Simulation summary

1. Ag(110) [Fm-3m] deposited on Sr2SnS4(010) [Ama2]: r2SCAN+rVV10 (remark: this method failed a lab check: work of separation) work of separation 0.72 J/m²